When the lithium-lithium pair (Li_Ga–Li_Ga) in beta-gallium oxide (C2/m, #12) (charge -1, spin 1/2, on the Ga site with 4 O at a mean 1.84 Å and the Ga site with 4 O at a mean 1.84 Å, about C2 symmetry, nucleus: Ga with 6 O at 1.94 to 2.10 Å, 1.94 Å from the atom with the most spin, mean of 2 alike) is calculated with DD-PBE0 on HSE06 geometries, the ⁶⁹Ga quadrupolar coupling constant C_Q is 13.8 MHz and the spin density integrated over the atom's Voronoi cell is -0.003 electrons.
When a platinum-on-gallium substitution in wurtzite gallium nitride (P63mc, #186) (charge -1, spin 1, about C3v symmetry, nucleus: Ga with 4 N at 1.91 to 1.97 Å, 3.18 Å from the atom with the most spin, mean of 6 alike) is calculated with PBEsol on HSE06 geometries, the ⁶⁹Ga quadrupolar coupling constant C_Q is -11.5 MHz and the spin density integrated over the atom's Voronoi cell is 0.012 electrons.